Calculations on C solutes at the asymmetric Σ75 52.2° (3 -4 0)/(2 -11 10) interface in fcc Cu (lowest-energy configuration found, 2.09 solute atoms/nm²) with DFT (r2SCAN) (remark: may depend on the cell's size) yield a shortest C-Cu contact of 1.94 Å, a mean net atomic charge of the C solutes from Bader analysis of -0.69 e and a mean Voronoi cell volume of solute C of 7.2 Å^3.